{"compound": "MnGe₇O₁₆", "space_group": "Cmmm", "method": "HSE06", "remark": "the magnetic order is undecided", "site magnetic moment (max.) [μ_B]": 2.58, "volume magnetization μ_0M [T]": 0.16, "lowest energy among non-FM spin configurations, referenced to FM [meV per magnetic atom]": 0.0}
{"compound": "NiAs₂O₄", "space_group": "P4₂/mbc", "method": "r2SCAN+U", "site magnetic moment (max.) [μ_B]": 1.70, "volume magnetization μ_0M [T]": 0.00, "lowest energy among non-FM spin configurations, referenced to FM [meV per magnetic atom]": -7}